DFT-PBE run on AgPS₃ (1 1 0) surface in C2/m, film thickness 22.6 Å finished: electron affinity = 4.28 eV
PBE+D3 run on h-gallium(II) telluride, isolated sheet, thickness 1 layer finished: ionization energy = 5.24 eV; vs measured: GaTe (C2/m): ionisation energy 4.95 eV
DFT-PBE run on gallium scandium aluminum nitride (Ga₃ScAl₂N₆) in P31m finished: bulk modulus = 172 GPa
DFT-PBEsol run on Ti3Pb in P63/mmc, (0001) surface, 7.1 Å film finished: work function = 4.23 eV